Formula, System, Functional, Remark, Log10 of the rate constant of the reaction from the adsorbed state in s⁻¹ (400 °C)
a-SiO2 with a surface OH coverage of 4.1 per nm², "reaction O-H* + MoO2Cl2 → O-MoO2Cl* + HCl at a full inhibitor layer of 1,2,4-triazole (bound by triazole + OH* → C2H2N3* + H2O; 3.4 per nm²), A = 1.45 nm², P = 10 Pa", transition-state theory on HSE06-D3(BJ)//r2SCAN+rVV10, not checked against measurements; one patch of a glass that a learned potential made; the slab has a lower form; with estimated vibrations, -7.2